Simulation summary

| formula | system | method | remark | ionization potential [eV] |
|---|---|---|---|---|
| P2SeS2 | sheet | PBEsol | - | 5.98 |
| AuAlSe₂ | two-dimensional crystal, ε_biax = +0.75% in plane | rSCAN | doubtful | 5.59 |
| InGaS₂ | two-dimensional crystal, in-plane uniaxial ε = +3%, ⊥ shortest lattice translation, other dimensions kept constant | PBE0@PBE | doubtful | 6.99 |
| SnPtS4 | sheet, -1% biaxial strain in its plane | PW91 | - | 6.12 |
| WMoS4 | sheet, +2% uniaxial strain in its plane, at right angles to a shortest lattice vector, other dimensions held | MS2 | - | 5.92 |
| Sb₄Se₃Te₃ | two-dimensional crystal | HSE06@PBE | - | 5.24 |
| BiSb₃S₆ | two-dimensional crystal | HSE06 | doubtful | 5.94 |
| CaCdCl₄ | two-dimensional crystal | PBE+D3(BJ) | - | 8.26 |
| GeP | two-dimensional crystal, ε_biax = -2.4% in plane | HSE06@PBE | - | 5.79 |
| MoW₃Se₈ | two-dimensional crystal, ε_biax = +2% in plane | HSE06@PBE | - | 5.39 |
| SnBiScTe4 | sheet | PBE | doubtful | 4.54 |
| GaScS3 | sheet | PBE+D3(BJ) | - | 6.84 |